K2PbBi2 [Ibam] was studied in r²SCAN, where its electronic DOS in a window of about ±0.4 eV centered on the Fermi energy equals 0.449 states/eV per atom and its maximum zone-centre phonon frequency ω_max of the modelled cell equals 130.4 cm-1.
Within r²SCAN, LaTeO3F [P-1] (uniaxially strained by +1% along [100], zero transverse strain) is found to have an avg. NN distance rNN of 2.031 Å, a shortest bond length from Te to its first coordination sphere of 1.846 Å and a largest Te–ligand distance in the first coordination shell of 1.883 Å.
ordered Sn0.5Ge0.5 [P-3m1] was studied in optB88-vdW (remark: without LO-TO splitting), where its maximum zone-center phonon frequency (no LO-TO splitting) equals 213 cm-1.
Ta2Pt3 [I4/mmm] was studied in PET-OMat-S (machine-learned potential) (remark: without LO-TO splitting), where its maximum zone-center phonon frequency (no LO-TO splitting) equals 171 cm-1.
InAl2NP2 [I-4m2] was studied in GGA-PBEsol, where its mean atomic volume equals 17.6 Å³ per atom.
Within HSE, RuPdP [F-43m] is found to have a mean atomic volume of 14.1 Å³ per atom.
CsScSe2 [R3m] was studied in PBEsol on HSE06 bands+SOC, where its directionally averaged electron mobility at 300 K equals 28.57 cm²/Vs, its electron mobility (⊥ c, 300 K) equals 33.38 cm²/Vs, its electron mobility μe in the c direction at 300 K equals 18.97 cm²/Vs, its directionally averaged hole mobility at 300 K equals 23.48 cm²/Vs, its μh in the basal plane at 300 K equals 35.16 cm²/Vs and its out-of-plane (c-axis) hole mobility at 300 K equals 0.101 cm²/Vs.
Pt5InP [P4/mmm] was studied in LDA, where its mean atomic volume equals 15.3 Å³ per atom.
Ag2InBS4 [I-4] (+3% (001) biaxial strain) was studied in PBEsol+D3, where its theoretical energy gap equals 0.94 eV.
Within MACE-MPA-0 (machine-learned potential), Ni2SnSb [P-6m2] is found to have a mean atomic volume of 17.7 Å³ per atom.
Within HSE, MgYZn2Ga [I-4m2] is found to have a compression modulus of 67 GPa.
Within PET-MAD-S 1.6 (machine-learned potential), BaHgAsH [P4/nmm] is found to have a mean atomic volume of 23.2 Å³ per atom.
TiTa2W3 [P4/mmm] was studied in r²SCAN, where its mean atomic volume equals 16.5 Å³ per atom.
NiSiGe [F-43m] (lattice parameters set to NiAlGe values) was studied in GGA-PBEsol, where its magnetic moment equals 0.00 μB/atom.
Within GGA-PBEsol, WSnO4 [Pnna] (+1% biaxial strain in the (001) plane) (remark: doubtful: two programs disagree under PBEsol) is found to have a theoretical energy gap of 1.18 eV. Measurements on unstrained WSnO4 (α, orthorhombic, Pnna) find a band gap of 1.7 eV.
Within r²SCAN, SbInF6 [R-3] is found to have a softest optical mode frequency at q = 0 (negative if unstable) of 86.54 cm-1.
Hf3Au2 [I4/mmm] was studied in r²SCAN (remark: doubtful), where its avg. NN distance rNN equals 2.890 Å.
NaPbSeI [R3m] was studied in GGA-PBEsol, where its formation energy per atom equals -0.93 eV per atom.
YPdAl5 [P4/mmm] was studied in r²SCAN, where its ab-plane electron-phonon resistivity at 300 K equals 9.715 uOhm cm, its phonon-induced electrical resistivity in the c direction at 300 K equals 23.90 uOhm cm, its electron-phonon coupling strength λ equals 0.291 and its electronic mean free path at T = 300 K equals 14.55 nm.
WNbSi2 [P4mm] was studied in GGA-PBEsol, where its ρ0λ averaged over transport directions equals 15.25 10⁻¹⁶ Ω m², its basal-plane resistivity scaling figure of merit (ρ0λ) equals 12.14 10⁻¹⁶ Ω m², its ρλ figure of merit for c-axis transport equals 31.34 10⁻¹⁶ Ω m², its ν_VRH equals 0.257, its longitudinal sound velocity vl (polycrystalline) equals 6.369 km s⁻¹ and its S-wave velocity of the polycrystalline material equals 3.643 km s⁻¹.
BaMg3O4 [Cmmm] was studied in HSE, where its formation energy per atom equals -2.37 eV per atom.
CoRh [Amm2] (lattice parameters set to FeCo values) was studied in MACE-MPA-0 (machine-learned potential), where its softest optical mode frequency at q = 0 (negative if unstable) equals 171.5 cm-1.
NiAuIn [F-43m] was studied in PET-OMat-S (machine-learned potential), where its softest optical mode frequency at q = 0 (negative if unstable) equals 108.8 cm-1.
NiPdAg2O4 [P2/m] (+2% (001) biaxial strain, out-of-plane dimension fixed) was studied in PBE0, where its theoretical smallest direct gap equals 2.744 eV, its elastic strain energy equals 9.670 meV per atom and its average in-plane stress (σxx + σyy)/2 (tensile > 0) equals 5.943 GPa.
SrMg2Pt [R3m] was studied in GGA-PBEsol, where its elastic stiffness c13 equals 23.55 GPa, its elastic stiffness c33 equals 47.54 GPa, its elastic stiffness c44 equals 15.01 GPa, its orientationally averaged unscreened plasma frequency equals 4.890 eV, its intraband plasma energy for polarisation parallel to the basal plane equals 5.312 eV and its ωp ∥ c equals 3.912 eV.
Within r²SCAN, Hf2Se3Te [Cm] (at 4 GPa) is found to have an electronic DOS in a window of about ±0.2 eV centered on the Fermi energy of 0.070 states/eV per atom.
Within PET-OMat-S+D3(BJ) (machine-learned potential), TiW2O8 [P-3m1] is found to have a mean atomic volume of 16.0 Å³ per atom.
Within r²SCAN, ScAl5N6 [P3m1] (+1.5% biaxial strain in the (0001) plane) (remark: without LO-TO splitting) is found to have a maximum zone-center phonon frequency (no LO-TO splitting) of 848 cm-1.
InGa3NP2As [Pmm2] (-1.5% (001) biaxial strain) was studied in evGW0@r2SCAN, where its theoretical energy gap equals 0.62 eV.
Within PET-OMat-S (machine-learned potential), GdTaO4 [P2/c] (+2% biaxial strain in the (001) plane) is found to have an elastic strain energy of 6.855 meV per atom and an average in-plane stress (σxx + σyy)/2 (tensile > 0) of 4.044 GPa.
Ge3C [P63mc] was studied in GFN1-xTB (tight binding), where its elastic stiffness c33 equals 205.6 GPa, its elastic stiffness c44 equals 35.69 GPa, its ν_VRH equals 0.352, its empirical Vickers hardness estimate equals 4.719 GPa, its longitudinal sound velocity vl (polycrystalline) equals 5.159 km s⁻¹ and its S-wave velocity of the polycrystalline material equals 2.466 km s⁻¹.
La2RuAg [P21/m] was studied in PET-OMat-S (machine-learned potential), where its formation energy per atom equals -0.28 eV per atom.